We ran r2SCAN meta-GGA on the yttrium rhodium silicide Y2Rh2Si3 [Cmcm] and found that its interband ε_2 at 0.5 eV is 41, its interband ε_2 at 0.75 eV is 33, its interband ε_2 at 1 eV is 36, its interband ε_2 at 1.25 eV is 28, its interband ε_2 at 1.5 eV is 23 and its interband ε_2 at 2 eV is 15. When the strontium gold zinc germanide Sr2AuZn4Ge3 [P-4m2] is calculated with r2SCAN meta-GGA, the interband ε_2 at 3 eV is 17 and the interband ε_2 at 5 eV is 6.5. We ran r2SCAN meta-GGA on La3Pt3Ga8 intermetallic [C2/m] and found that its interband ε_2 at 3 eV is 14 and its interband ε_2 at 5 eV is 9.1. We ran r²SCAN+rVV10 on the barium copper arsenide Ba2CuAs2 [C2/m] and found that its interband ε_2 at 0.5 eV is 0.25, its interband ε_2 at 0.75 eV is 0.69, its interband ε_2 at 1 eV is 1.7, its interband ε_2 at 1.25 eV is 4.1, its interband ε_2 at 1.5 eV is 7.4 and its interband ε_2 at 2 eV is 12. When the zirconium palladium phosphide ZrPdP [P-62m] is calculated with r2SCAN meta-GGA, the interband ε_2 at 3 eV is 14 and the interband ε_2 at 5 eV is 9.7. When LaMgBi2 intermetallic [P4/mmm] is calculated with r²SCAN+rVV10, the interband ε_2 at 0.5 eV is 63, the interband ε_2 at 0.75 eV is 25, the interband ε_2 at 1 eV is 18, the interband ε_2 at 1.25 eV is 12, the interband ε_2 at 1.5 eV is 7.3 and the interband ε_2 at 2 eV is 7.0. When ScZrRuZn intermetallic [F-43m] is calculated with r2SCAN meta-GGA, the interband ε_2 at 3 eV is 11 and the interband ε_2 at 5 eV is 9.4. When the rubidium platinum phosphide RbPtP [P-6m2] is calculated with r²SCAN+rVV10, the interband ε_2 at 3 eV is 1.7 and the interband ε_2 at 5 eV is 3.4. We ran r2SCAN meta-GGA on ScHf3Ti2 intermetallic [P-62m] and found that its interband ε_2 at 0.5 eV is 45, its interband ε_2 at 0.75 eV is 47, its interband ε_2 at 1 eV is 42, its interband ε_2 at 1.25 eV is 34, its interband ε_2 at 1.5 eV is 26 and its interband ε_2 at 2 eV is 23. We ran r2SCAN meta-GGA on ordered YbIn1.5Ga0.5 [P3m1] and found that its interband ε_2 at 0.5 eV is 34, its interband ε_2 at 0.75 eV is 27, its interband ε_2 at 1 eV is 23, its interband ε_2 at 1.25 eV is 26, its interband ε_2 at 1.5 eV is 20 and its interband ε_2 at 2 eV is 47. We ran r2SCAN meta-GGA on SrRuIn4 intermetallic [Cmcm] and found that its interband ε_2 at 3 eV is 10 and its interband ε_2 at 5 eV is 5.5. When Sr3Ga4 intermetallic [Immm] is calculated with r2SCAN meta-GGA, the interband ε_2 at 3 eV is 9.9 and the interband ε_2 at 5 eV is 5.9. When Y3ZrIr4 intermetallic [P4/mmm] is calculated with r2SCAN meta-GGA, the interband ε_2 at 3 eV is 9.6 and the interband ε_2 at 5 eV is 12. When Yb2Tl intermetallic [Pnma] is calculated with r2SCAN meta-GGA, the interband ε_2 at 0.5 eV is 53, the interband ε_2 at 0.75 eV is 31, the interband ε_2 at 1 eV is 29, the interband ε_2 at 1.25 eV is 28, the interband ε_2 at 1.5 eV is 23 and the interband ε_2 at 2 eV is 19. When the cesium vanadium tungsten oxide CsV2WO8 [P-3m1] is calculated with r²SCAN+U, the interband ε_2 at 0.5 eV is 12, the interband ε_2 at 0.75 eV is 1.9, the interband ε_2 at 1 eV is 0.99, the interband ε_2 at 1.25 eV is 2.3, the interband ε_2 at 1.5 eV is 2.8 and the interband ε_2 at 2 eV is 0.85. We ran r2SCAN meta-GGA on TmFe2Ge2 [I4/mmm] and found that its interband ε_2 at 0.5 eV is 28, its interband ε_2 at 0.75 eV is 27, its interband ε_2 at 1 eV is 28, its interband ε_2 at 1.25 eV is 25, its interband ε_2 at 1.5 eV is 24 and its interband ε_2 at 2 eV is 16. When AgPd2Te4 [Fd-3m] is calculated with r²SCAN+rVV10, the interband ε_2 at 0.5 eV is 57, the interband ε_2 at 0.75 eV is 38, the interband ε_2 at 1 eV is 27, the interband ε_2 at 1.25 eV is 23, the interband ε_2 at 1.5 eV is 25 and the interband ε_2 at 2 eV is 14. When YZr2Ni intermetallic [P4mm] is calculated with r2SCAN meta-GGA, the interband ε_2 at 3 eV is 11 and the interband ε_2 at 5 eV is 7.4. We ran r2SCAN meta-GGA on Ru5Hf2SiB2 [P4/mbm] and found that its interband ε_2 at 3 eV is 20 and its interband ε_2 at 5 eV is 13. When SrAu6In4 intermetallic [P-6] is calculated with r2SCAN meta-GGA, the interband ε_2 at 0.5 eV is 143, the interband ε_2 at 0.75 eV is 87, the interband ε_2 at 1 eV is 49, the interband ε_2 at 1.25 eV is 33, the interband ε_2 at 1.5 eV is 21 and the interband ε_2 at 2 eV is 12. We ran r2SCAN meta-GGA on LaAu3 [Fm-3m] and found that its interband ε_2 at 0.5 eV is 58, its interband ε_2 at 0.75 eV is 37, its interband ε_2 at 1 eV is 30, its interband ε_2 at 1.25 eV is 38, its interband ε_2 at 1.5 eV is 40 and its interband ε_2 at 2 eV is 14. We ran r2SCAN meta-GGA on the silver rhodium fluoride Ag6RhF8 [R-3m] and found that its interband ε_2 at 3 eV is 1.9 and its interband ε_2 at 5 eV is 2.6. We ran r²SCAN+rVV10 on Ba2In2SnBi4 intermetallic [C2/m] and found that its interband ε_2 at 3 eV is 16 and its interband ε_2 at 5 eV is 5.2. When FePtAl2 intermetallic [Fm-3m] is calculated with r2SCAN meta-GGA, the interband ε_2 at 3 eV is 7.7 and the interband ε_2 at 5 eV is 8.1. We ran r2SCAN meta-GGA on the barium yttrium sulfide BaY4S6 [Cmcm] and found that its interband ε_2 at 3 eV is 1.7 and its interband ε_2 at 5 eV is 6.3. When NbVB3 [Cmcm] is calculated with r2SCAN meta-GGA, the interband ε_2 at 3 eV is 14 and the interband ε_2 at 5 eV is 11. When Mg2Ir2Al3 intermetallic [C2/m] is calculated with r2SCAN meta-GGA, the interband ε_2 at 3 eV is 12 and the interband ε_2 at 5 eV is 6.9. When Sr5In5Si [P-6m2] is calculated with r2SCAN meta-GGA, the interband ε_2 at 3 eV is 10 and the interband ε_2 at 5 eV is 4.9. When the strontium tin germanide SrSnGe [P6_3/mmc] is calculated with r2SCAN meta-GGA, the interband ε_2 at 0.5 eV is 6.6, the interband ε_2 at 0.75 eV is 7.9, the interband ε_2 at 1 eV is 9.5, the interband ε_2 at 1.25 eV is 9.5, the interband ε_2 at 1.5 eV is 12 and the interband ε_2 at 2 eV is 19. We ran r2SCAN meta-GGA on the barium silver silicide BaAg4Si2 [Cmmm] and found that its interband ε_2 at 0.5 eV is 45, its interband ε_2 at 0.75 eV is 23, its interband ε_2 at 1 eV is 15, its interband ε_2 at 1.25 eV is 11, its interband ε_2 at 1.5 eV is 11 and its interband ε_2 at 2 eV is 12. We ran r2SCAN meta-GGA on CaRh3Zn2 [P6/mmm] and found that its interband ε_2 at 0.5 eV is 45, its interband ε_2 at 0.75 eV is 93, its interband ε_2 at 1 eV is 74, its interband ε_2 at 1.25 eV is 42, its interband ε_2 at 1.5 eV is 30 and its interband ε_2 at 2 eV is 19. When La2Pt3 [Cmce] is calculated with r2SCAN meta-GGA, the interband ε_2 at 0.5 eV is 66, the interband ε_2 at 0.75 eV is 52, the interband ε_2 at 1 eV is 37, the interband ε_2 at 1.25 eV is 24, the interband ε_2 at 1.5 eV is 19 and the interband ε_2 at 2 eV is 16.